First-principles data

## CaPdB$_{2}$O$_{6}$ (space group R$\bar{3}$)
DFT (r2SCAN) results
hole mass (in the ab plane): 2.6 m_e
hole mass (along c): 2.1 m_e

## half-Heusler GaLiSi
DFT (r2SCAN) results
electron density of states mass: 0.97 m_e
effective density of conduction states at 300 K: 2.4e+19 per cm³
distance to the next conduction band: 0.51 eV
hole mass: 0.17 m_e
hole density of states mass: 0.89 m_e
effective density of valence states at 300 K: 2.1e+19 per cm³

## Ga$_{9}$In$_{3}$Au$_{2}$ (space group Immm)
DFT (r2SCAN) results
mean Bader charge (Au): -0.89 e
mean Bader charge (In): 0.37 e
mean Bader charge (Ga): 0.08 e

## ZnLa$_{2}$SrO$_{5}$ (space group I4/mcm)
r²SCAN shifted to the HSE06 gap results
onset of direct absorption at 1 per μm: 5.41 eV
calculated onset above band gap: 0.62 eV
onset of direct absorption at 10 per μm: 5.81 eV
direct absorption at 589 nm: 0.00 per μm
efficiency of an ideal solar cell 0.5 μm thick by direct absorption: 0.0 %